Sc6Co2Si (P-62m) by r²SCAN => first-stage gravimetric Mg uptake capacity 5.8 %
orthorhombic MgNi2O3 (Immm, no. 71) by r2SCAN+rVV10 => first-stage gravimetric Mg uptake capacity 16.0 %
delta-MoN (P6_3mc, no. 186) by r²SCAN => first-stage gravimetric Mg uptake capacity 11.1 %
SrMnO3 (Pm-3m) by r²SCAN => first-stage gravimetric Mg uptake capacity 6.4 %
orthorhombic Sc2Sn (Pnma, no. 62) by r²SCAN => first-stage gravimetric Mg uptake capacity 3.9 %